Compound  Space group  Functional  Result
Ag$_{2}$SnZn  P4/mmm  r²SCAN  number of electrons in occupied 5p states per Sn atom 2.8; centroid of the occupied Sn 5p PDOS (E$_{F}$ = 0) -3.61 eV
Zr2Pt2In  P42/mnm  r²SCAN  number of electrons in occupied 4d states per Zr atom 3.0; centroid of the occupied Zr 4d PDOS (E$_{F}$ = 0) -2.67 eV; number of electrons in occupied 5d states per Pt atom 8.9; centroid of the occupied Pt 5d PDOS (E$_{F}$ = 0) -3.89 eV; number of electrons in occupied 5s states per In atom 1.2; centroid of the occupied In 5s PDOS (E$_{F}$ = 0) -6.03 eV
Ag$_{4}$CaIn$_{2}$  R$\bar{3}$m  r²SCAN  number of electrons in occupied 4d states per Ag atom 9.8; centroid of the occupied Ag 4d PDOS (E$_{F}$ = 0) -4.98 eV; number of electrons in occupied 5s states per In atom 1.5; centroid of the occupied In 5s PDOS (E$_{F}$ = 0) -5.59 eV; number of electrons in occupied 5p states per In atom 2.7; centroid of the occupied In 5p PDOS (E$_{F}$ = 0) -2.31 eV
CaCu$_{2}$F$_{9}$Rb$_{3}$  C2  r2SCAN+U  number of electrons in occupied 4p states per Rb atom 6.0; occupied Rb 4p band center relative to the valence band maximum -8.02 eV; number of electrons in occupied 3d states per Cu atom 9.1; occupied Cu 3d band center relative to the valence band maximum -2.76 eV; number of electrons in occupied 2p states per F atom 5.8; occupied F 2p band center relative to the valence band maximum -2.43 eV
In$_{3}$MgPd  P2$_{1}$/c  r²SCAN  number of electrons in occupied 4d states per Pd atom 9.4; centroid of the occupied Pd 4d PDOS (E$_{F}$ = 0) -3.47 eV; number of electrons in occupied 5s states per In atom 1.3; centroid of the occupied In 5s PDOS (E$_{F}$ = 0) -5.26 eV; number of electrons in occupied 5p states per In atom 2.1; centroid of the occupied In 5p PDOS (E$_{F}$ = 0) -3.36 eV
Ca5Cu3  P4/mmm  r²SCAN  number of electrons in occupied 3d states per Cu atom 9.9; centroid of the occupied Cu 3d PDOS (E$_{F}$ = 0) -2.84 eV
ordered CaMg$_{0.2}$Zn$_{0.8}$  P4/mmm  r²SCAN  number of electrons in occupied 3d states per Zn atom 10; centroid of the occupied Zn 3d PDOS (E$_{F}$ = 0) -7.16 eV
SrPd4In2Ga  R-3m  r²SCAN  number of electrons in occupied 4s states per Ga atom 1.1; centroid of the occupied Ga 4s PDOS (E$_{F}$ = 0) -7.06 eV; number of electrons in occupied 4p states per Ga atom 2.1; centroid of the occupied Ga 4p PDOS (E$_{F}$ = 0) -4.12 eV
Eu$_{3}$N$_{8}$O$_{6}$P$_{6}$  P$\bar{3}$  r²SCAN  number of electrons in occupied 5d states per Eu atom 0.7; occupied Eu 5d band center relative to the valence band maximum -6.92 eV; number of electrons in occupied 4f states per Eu atom 7.0; occupied Eu 4f band center relative to the valence band maximum -0.25 eV; number of electrons in occupied 3p states per P atom 1.1; occupied P 3p band center relative to the valence band maximum -9.58 eV
FeGeRuV  F$\bar{4}$3m  r²SCAN  number of electrons in occupied 3d states per V atom 3.9; centroid of the occupied V 3d PDOS (E$_{F}$ = 0) -2.60 eV; number of electrons in occupied 3d states per Fe atom 6.9; centroid of the occupied Fe 3d PDOS (E$_{F}$ = 0) -2.39 eV; number of electrons in occupied 4d states per Ru atom 7.5; centroid of the occupied Ru 4d PDOS (E$_{F}$ = 0) -3.23 eV
BaBiBr$_{6}$Tl  P$\bar{3}$1c  r2SCAN+rVV10  number of electrons in occupied 6s states per Tl atom 2.0; occupied Tl 6s band center relative to the valence band maximum -3.51 eV; number of electrons in occupied 6p states per Tl atom 0.8; number of electrons in occupied 5p states per Ba atom 6.0; occupied Ba 5p band center relative to the valence band maximum -11.88 eV; number of electrons in occupied 6s states per Bi atom 2.0
ordered Cs$_{0.6}$Na$_{0.4}$I  Immm  r2SCAN+rVV10  number of electrons in occupied 5p states per Cs atom 6.0; occupied Cs 5p band center relative to the valence band maximum -7.24 eV; number of electrons in occupied 5p states per I atom 5.7; occupied I 5p band center relative to the valence band maximum -0.76 eV
Ag$_{2}$BaGaSn  P4/nmm  r²SCAN  number of electrons in occupied 5p states per Ba atom 6.0; centroid of the occupied Ba 5p PDOS (E$_{F}$ = 0) -13.78 eV; number of electrons in occupied 4d states per Ag atom 9.8; centroid of the occupied Ag 4d PDOS (E$_{F}$ = 0) -5.14 eV; number of electrons in occupied 4s states per Ga atom 1.5; centroid of the occupied Ga 4s PDOS (E$_{F}$ = 0) -6.31 eV
Rb3AgHg2F9  P-3m1  r²SCAN  number of electrons in occupied 2p states per F atom 5.7; centroid of the occupied F 2p PDOS (E$_{F}$ = 0) -3.67 eV
CrIr  Pnma  r²SCAN  number of electrons in occupied 3d states per Cr atom 5.0; centroid of the occupied Cr 3d PDOS (E$_{F}$ = 0) -2.39 eV; number of electrons in occupied 5d states per Ir atom 7.9; centroid of the occupied Ir 5d PDOS (E$_{F}$ = 0) -3.70 eV
silver hexathiohypodiphosphate  P2$_{1}$2$_{1}$2$_{1}$  r²SCAN  number of electrons in occupied 4d states per Ag atom 9.9; occupied Ag 4d band center relative to the valence band maximum -3.33 eV; number of electrons in occupied 3p states per P atom 2.9; number of electrons in occupied 3p states per S atom 4.7; occupied S 3p band center relative to the valence band maximum -3.35 eV
CGa$_{2}$Ta$_{4}$  Pbam  r²SCAN  number of electrons in occupied 5d states per Ta atom 3.9; centroid of the occupied Ta 5d PDOS (E$_{F}$ = 0) -2.43 eV; number of electrons in occupied 4s states per Ga atom 1.1; centroid of the occupied Ga 4s PDOS (E$_{F}$ = 0) -6.75 eV; number of electrons in occupied 4p states per Ga atom 2.3; centroid of the occupied Ga 4p PDOS (E$_{F}$ = 0) -2.95 eV
C$_{10}$H$_{4}$Cl$_{8}$N$_{2}$Zn  P4$_{2}$nm  r2SCAN+rVV10  number of electrons in occupied 3d states per Zn atom 10; occupied Zn 3d band center relative to the valence band maximum -4.68 eV; number of electrons in occupied 2p states per C atom 2.5; occupied C 2p band center relative to the valence band maximum -5.22 eV; number of electrons in occupied 2p states per N atom 3.6; occupied N 2p band center relative to the valence band maximum -4.44 eV
CoZn$_{3}$  I4/mmm  r²SCAN  number of electrons in occupied 3d states per Co atom 8.1; centroid of the occupied Co 3d PDOS (E$_{F}$ = 0) -1.85 eV; number of electrons in occupied 3d states per Zn atom 10; centroid of the occupied Zn 3d PDOS (E$_{F}$ = 0) -7.73 eV
Tl3Mg2ZnF9  P-3m1  r²SCAN  number of electrons in occupied 2p states per F atom 5.7; occupied F 2p band center relative to the valence band maximum -3.26 eV
AgEuPt$_{4}$  F$\bar{4}$3m  r²SCAN  number of electrons in occupied 5d states per Eu atom 2.0; centroid of the occupied Eu 5d PDOS (E$_{F}$ = 0) -3.38 eV; number of electrons in occupied 4f states per Eu atom 6.7; centroid of the occupied Eu 4f PDOS (E$_{F}$ = 0) -0.26 eV; number of electrons in occupied 5d states per Pt atom 8.9; centroid of the occupied Pt 5d PDOS (E$_{F}$ = 0) -3.19 eV
Ac$_{2}$Rb$_{3}$S$_{6}$Y  C2/m  r2SCAN+rVV10  number of electrons in occupied 3p states per S atom 4.9; occupied S 3p band center relative to the valence band maximum -0.95 eV
C₁₄H₆AgN₇O₃  No. 8  r2SCAN+rVV10  number of electrons in occupied 4d states per Ag atom 9.9; occupied Ag 4d band center relative to the valence band maximum -1.55 eV; number of electrons in occupied 2p states per C atom 2.4; occupied C 2p band center relative to the valence band maximum -5.75 eV; number of electrons in occupied 2p states per O atom 4.5; occupied O 2p band center relative to the valence band maximum -3.85 eV
4H(a)-tantalum(IV) selenide  -  r2SCAN+rVV10  number of electrons in occupied 5d states per Ta atom 3.9; number of electrons in occupied 4p states per Se atom 4.3; centroid of the occupied Se 4p PDOS (E$_{F}$ = 0) -3.19 eV